r²SCAN run on CuMn2S4 (Fd-3m) finished: unscreened Drude plasma frequency ħω_p = 2.25 eV, energy of the lowest plasmon mode = 20.52 eV, solar energy absorption of an opaque layer = 58 %, luminous transmittance T_lum for a 10 nm thin film = 47 %, average interband ε₂ between 800 and 2500 nm = 16